DFT results

| Crystal | Symmetry | System | Method | Result |
|---|---|---|---|---|
| Hf2Ti2C3N | R-3m, No. 166 | - | GGA-PBEsol | electronic DOS in a window of about ±0.2 eV centered on the Fermi energy 0.241 states/eV per atom |
| yttrium iridium phosphide YIr2P2 | P4/nmm, No. 129 | - | GGA-PBEsol | electronic DOS in a window of about ±0.2 eV centered on the Fermi energy 0.358 states/eV per atom |
| Pt3SSe3Te2 | Cm, No. 8 | (010)-oriented surface, 7.8 Å film | r²SCAN | electronic DOS in a window of about ±0.2 eV centered on the Fermi energy 0.462 states/eV per atom |
| TiNbCAs | P-6m2, No. 187 | - | GGA-PBEsol | electronic DOS in a window of about ±0.2 eV centered on the Fermi energy 0.331 states/eV per atom; Voigt–Reuss–Hill shear modulus 127.6 GPa; VRH Young's modulus 317.0 GPa; single-crystal elastic constant C11 328.2 GPa; single-crystal elastic constant C12 126.5 GPa; single-crystal elastic constant C13 147.1 GPa |
| Zr3Au | P4/mmm | (110) surface, 11.3 Å film | HISS+SOC | electronic DOS in a window of about ±0.2 eV centered on the Fermi energy 0.804 states/eV per atom |
| sodium copper chromium telluride Na2Cu2CrTe4 | C2/m, No. 12 | (010)-oriented surface, 7.9 Å film | r2SCAN+rVV10 | electronic DOS in a window of about ±0.2 eV centered on the Fermi energy 0.202 states/eV per atom; spin polarization around the Fermi energy 93.30 %; largest single-site spin moment (m_max) 3.574 μ_B |
| Ba4Sr4Ca5 intermetallic | I4/m, No. 87 | (101)-oriented surface, 16.5 Å film | SOGGA | electronic DOS in a window of about ±0.2 eV centered on the Fermi energy 1.546 states/eV per atom |
| HfZrAg | P4/mmm | (110) surface, 4.5 Å film | DFT-LDA | electronic DOS in a window of about ±0.2 eV centered on the Fermi energy 1.344 states/eV per atom |
| CuAu5Sn4 intermetallic | I4, No. 79 | - | HSE | electronic DOS in a window of about ±0.2 eV centered on the Fermi energy 0.364 states/eV per atom |
| Ta3W4Mo intermetallic | P4/mmm, No. 123 | (110)-oriented surface, 11.3 Å film | HSE | electronic DOS in a window of about ±0.2 eV centered on the Fermi energy 0.515 states/eV per atom |
| V3Mo2 intermetallic | R-3m, No. 166 | (11-20)-oriented surface, 6.3 Å film | HSE | electronic DOS in a window of about ±0.2 eV centered on the Fermi energy 0.957 states/eV per atom |
| iridium manganese telluride Ir2MnTe6 | C2/m, No. 12 | - | GGA-PBEsol | electronic DOS in a window of about ±0.2 eV centered on the Fermi energy 0.455 states/eV per atom; spin polarization around the Fermi energy -35.36 %; Voigt–Reuss–Hill shear modulus 48.83 GPa; VRH Young's modulus 119.7 GPa; largest single-site spin moment (m_max) 2.058 μ_B; Voigt-Reuss-Hill Poisson ratio ν_VRH 0.226 |
| MgLa2Y intermetallic | I-4m2, No. 119 | (100)-oriented surface, 9.9 Å film | r2SCAN+rVV10 | electronic DOS in a window of about ±0.2 eV centered on the Fermi energy 1.474 states/eV per atom |
| Ca5Mg4Al intermetallic | P4/mmm, No. 123 | (110)-oriented surface, 8.2 Å film | HSE | electronic DOS in a window of about ±0.2 eV centered on the Fermi energy 0.660 states/eV per atom |
| titanium nickel silicide TiNiSi | P-62m, No. 189 | (10-10)-oriented surface, 10.5 Å film | BEEF-vdW | electronic DOS in a window of about ±0.2 eV centered on the Fermi energy 0.776 states/eV per atom |
| nickel copper antimonide Ni2CuSb | - | film, in (110) orientation,, about 10 Å thick | DFT-LDA | electronic DOS in a window of about ±0.2 eV centered on the Fermi energy 0.621 states/eV per atom |